Calculated properties

* cubic AcH₂(111) on trigonal CaZn₂As₂(0001): r2SCAN+rVV10 with HSE06 band edges (remark: this method failed a lab check: a barrier's change between two metals on one substrate) Schottky barrier to the conduction band 0.62 eV, Schottky barrier to the valence band 0.60 eV